CaMg2P2 in P-3m1, (20-21) surface
functional: DFT-r2SCAN
specific surface energy: 0.9 J m-2

TiCu5 in F-43m, (111) surface
functional: DFT-r2SCAN
specific surface energy: 1.7 J m-2

LiBa2In7 in P-4m2, (111)-oriented surface
functional: r2SCAN+rVV10
specific surface energy: 0.8 J m-2

MoAlSi in P3212, (0001)-oriented surface
functional: DFT-r2SCAN
specific surface energy: 2.2 J m-2

Bi4Al2S9 in P-3c1, (01-12)-oriented surface
functional: r2SCAN+rVV10
specific surface energy: 0.4 J m-2

SrIr2In2 in I4/mmm, (102) surface
functional: r2SCAN+rVV10
specific surface energy: 1.4 J m-2

Fe6CoSi in P4/mmm, (103)-oriented surface
functional: DFT-r2SCAN
specific surface energy: 2.5 J m-2

YMoO3 in Pnma, (010) surface
functional: r2SCAN+U
remark: may be polar
specific surface energy: 1.9 J m-2